Simulation summary

Compound & Symmetry & Functional & Remark & Mean distance from La to its 6 nearest neighbours [Å] \\
\hline
MoYLa2O6 & P1 & r2SCAN & not the ground state & 2.424 \\
Mo2Y5LaO12 & P1 & r2SCAN & - & 2.407 \\